Computed values

When F adatom on Al/Rh-terminated RhAl(110) pre-dosed with Al at 15.8 nm⁻² (in-plane cell area 1.01 nm²) is calculated with optB88-vdW//rev-vdW-DF2 (remark: the same calculation in rev-vdW-DF2 missed its lab check on clean surfaces; the surface itself rearranges), the adsorption energy ΔE_ads (exothermic negative) is -5.75 eV and the coverage-induced change in adsorption energy from the clean surface (positive if weaker) is -0.99 eV.

We ran rev-vdW-DF2//r2SCAN+rVV10 on NO adsorbed on hydroxylated wurtzite ZnO(0001), with 5.6 bridging OH per nm² (coverage 0.92 per nm², intact) (remark: not checked against measurements; a self-trapped state could be lower; the gap nearly closes, so it's sensitive to the cell and method; the slab has an unscreened polarization field; a bond of the surface opens) and found that its adsorbate binding energy E_b (more negative = stronger binding) is -0.78 eV.

We ran r2SCAN+rVV10//rev-vdW-DF2 on MoI4 adsorbed on the N(CH3)2-precovered Si-terminated Mo3Si(110) surface (3.7 N(CH3)2/nm²) (in-plane cell area 1.35 nm²) (remark: the same calculation in rev-vdW-DF2 missed its lab check on clean surfaces; the layer rearranges into a higher form than its reference, and a lower one may exist; the search may have missed a lower arrangement of the layer) and found that its adsorption energy ΔE_ads (exothermic negative) is -1.78 eV.

When TiI4 adsorbed at 6.6 I nm⁻² precoverage on the Al-terminated γ-TiAl(110) surface (in-plane cell area 1.37 nm²) is calculated with r2SCAN+rVV10//rev-vdW-DF2 (remark: the same calculation in rev-vdW-DF2 missed its lab check on clean surfaces; the surface itself rearranges; may include a further rebuilding of the surface; the slab's lower magnetic state isn't used), the adsorption energy ΔE_ads (exothermic negative) is -0.58 eV.

When H2O surface species on a Ni2Al3(10-11) slab with aluminum termination is calculated with optB88-vdW//rev-vdW-DF2 (remark: the same calculation in rev-vdW-DF2 missed its lab check), the adsorption energy ΔE_ads (exothermic negative) is -0.74 eV.

When atomic I adsorbed on Si-terminated tetragonal WSi2(112) precovered with 6.4 I per nm² (1.24 nm² cell) is calculated with RPBE//rev-vdW-DF2 (remark: the same calculation in rev-vdW-DF2 missed its lab check on clean surfaces; the surface itself rearranges), the adsorption energy ΔE_ads (exothermic negative) is -1.10 eV and the coverage-induced change in adsorption energy from the clean surface (positive if weaker) is 1.25 eV.

We ran r2SCAN+rVV10 on HBr on fluorinated α-Al2O3(0001) with a terminal F coverage of 5.1 nm⁻² and a bridging F coverage of 5.1 nm⁻² (coverage 0.73 × 10¹⁴ cm⁻², molecular state) (remark: not checked against measurements) and found that its adsorbate binding energy E_b (more negative = stronger binding) is -0.40 eV.

We ran rev-vdW-DF2//r2SCAN+rVV10 on H2O2/In0.5Ga0.5As(110), clean surface (coverage 0.69 × 10¹⁴ cm⁻², molecular state) (remark: the same calculation in r2SCAN+rVV10 missed its lab check; the alloy is an ordered stand-in; at best metastable, as a reacted form is lower in r2SCAN+rVV10) and found that its adsorbate binding energy E_b (more negative = stronger binding) is -0.75 eV.

When SiH4 adsorbate on RuSi(110) in the CsCl structure, terminated by both Ru and Si, carrying 14.4 preadsorbed Si per nm² (in-plane cell area 0.97 nm²) is calculated with r2SCAN+rVV10//rev-vdW-DF2 (remark: the same calculation in rev-vdW-DF2 missed its lab check on clean surfaces), the adsorption energy ΔE_ads (exothermic negative) is -0.21 eV.

When I atom adsorbed on Ru(0001) at a C2H5 precoverage of 5.9 nm⁻² (in-plane cell area 1.02 nm²) is calculated with optB88-vdW//rev-vdW-DF2 (remark: the same calculation in rev-vdW-DF2 missed its lab check on clean surfaces), the adsorption energy ΔE_ads (exothermic negative) is -2.89 eV and the coverage-induced change in adsorption energy from the clean surface (positive if weaker) is 0.72 eV.

When SiH3(NMe2) adsorbed on diamond(111), with one H on each top C atom (coverage 1.14 × 10¹⁴ cm⁻², molecular state) is calculated with RPBE-D3//r2SCAN+rVV10 (remark: not checked against measurements), the adsorbate binding energy E_b (more negative = stronger binding) is -0.38 eV.

We ran rev-vdW-DF2 on H2 adsorbed on Si-terminated IrSi(011) (axes b < a < c) precovered with 8.9 Cl per nm² (in-plane cell area 1.57 nm²) (remark: this method missed its lab check on clean surfaces) and found that its adsorption energy ΔE_ads (exothermic negative) is -0.11 eV.